Formula & Space group & Functional & Result \\
\hline
SnSiGe$_4$N$_8$ & C2/m & GGA-PBEsol & mean Sn–neighbor distance (6 nearest neighbors) 2.100 Å; mean Si–neighbor distance (6 nearest neighbors) 1.941 Å \\
ordered Sn$_{0.5}$Si$_{0.5}$O$_2$ & P2$_1$/c & GGA-PBEsol & mean Sn–neighbor distance (6 nearest neighbors) 2.048 Å \\
SnGe$_2$SiO$_8$ & P$\bar{1}$ & GGA-PBEsol & mean Sn–neighbor distance (6 nearest neighbors) 2.032 Å \\
Hf$_2$TiSnS$_4$Se$_4$ & Cm & PBE+D3(BJ) & mean Sn–neighbor distance (6 nearest neighbors) 2.653 Å; mean Ti–neighbor distance (6 nearest neighbors) 2.527 Å \\
Sn2PbCdSeTe3 & Pmmm & GGA-PBEsol & mean Sn–neighbor distance (6 nearest neighbors) 3.082 Å \\